Computed values

At the GGA-PBEsol level, ZnInGaO₄ (IGZO) in R3m (ordered configuration, O site with Zn_1In_3 coordination) shows a distance from O to Zn (the nearest Zn) of 1.97 Å, a stretching force constant between O and Zn (the nearest Zn) of 5.4 eV/Å², a distance from O to In (the 3 nearest In) of 2.19 Å and a stretching force constant between O and In (the 3 nearest In) of 4.2 eV/Å².